MS0 run on Ta6AlGaP [P-6, #174], constrained to the Zr6AlGaP lattice finished: theoretical Eg = 0.00 eV
MVS run on Pd3Co2In2 [C2/m], +3% biaxial strain in the (100) plane finished: theoretical Eg = 0.00 eV
PBEsol+SOC run on BiOF [R-3m, #166] finished: theoretical Eg = 2.72 eV [measured: BiOF (P4/nmm): band gap = 3.4 eV]
GW (G₀W₀@r2SCAN) run on KNa2Au3AsP [P1, #1] finished: theoretical Eg = 0.24 eV